First-principles data

C16H16BLiO20 (No. 82) | r2SCAN+rVV10 | ΔEf: -0.87 eV/atom